DFT results

compound	space group	theory	formation energy [eV per atom]
tetragonal BaMg₂FeTe₄Br	I4/mcm, No. 140	PBE	-0.7
Pt4Se3Br2	I-4m2	r²SCAN+rVV10	-0.3